Calculated properties

* InB<sub>5</sub>PSb<sub>5</sub> (P3m1, No. 156): DFT (PBEsol) density of states within about 0.4 eV of the Fermi level 0.235 states/eV per atom
* Fe<sub>6</sub>IrPdAl<sub>8</sub> (I4/mmm, No. 139): vdW-DF-C09 density of states within about 0.4 eV of the Fermi level 0.853 states/eV per atom, spin polarisation near the Fermi level -48.47 %, largest spin moment on one atom 0.813 μB
* Sn<sub>5</sub>Pb<sub>4</sub>Si<sub>3</sub> (P3m1, No. 156): DFT (PBEsol) density of states within about 0.4 eV of the Fermi level 0.254 states/eV per atom
* CaTaO<sub>2</sub> (C2/m, No. 12), on the lattice of CaVO2: r2SCAN meta-GGA density of states within about 0.4 eV of the Fermi level 0.378 states/eV per atom
* TaMo<sub>15</sub> (Pm-3m, No. 221): r2SCAN meta-GGA density of states within about 0.4 eV of the Fermi level 0.565 states/eV per atom
* Ca5Ir3S12 (P-62m), +1.6% uniaxial strain along [1-100]: r2SCAN+D3(BJ)-ATM density of states within about 0.4 eV of the Fermi level 0.626 states/eV per atom, energy relative to the unstrained cell 0.535 meV/atom, uniaxial stress, positive in tension 0.474 GPa
* CoAuAg<sub>4</sub>Sn<sub>6</sub> (P-3m1, No. 164), on the lattice of CoAuCu4Sn6: SG4 density of states within about 0.4 eV of the Fermi level 0.402 states/eV per atom
* Pb<sub>5</sub>SnS<sub>5</sub>Te (P3m1, No. 156), -1.5% biaxial strain in the (0001) plane, other dimensions held: OFR2 density of states within about 0.4 eV of the Fermi level 0.061 states/eV per atom
* Ni8CuAu3 (P-6m2), at 3 GPa: DFT (PBEsol) density of states within about 0.4 eV of the Fermi level 1.716 states/eV per atom, spin polarisation near the Fermi level -39.77 %, largest spin moment on one atom 0.418 μB
* V<sub>4</sub>S<sub>2</sub>Te<sub>3</sub>Se<sub>3</sub> (Pm, No. 6): r2SCAN+rVV10 density of states within about 0.4 eV of the Fermi level 0.359 states/eV per atom, spin polarisation near the Fermi level 5.02 %, largest spin moment on one atom 1.165 μB
* NiWS<sub>4</sub> (P2/c, No. 13): PBEsol+U density of states within about 0.4 eV of the Fermi level 0.567 states/eV per atom
* Cu<sub>6</sub>MoO<sub>8</sub> (Pm-3, No. 200), -2.4% uniaxial strain along [110]: optB88-vdW density of states within about 0.4 eV of the Fermi level 0.726 states/eV per atom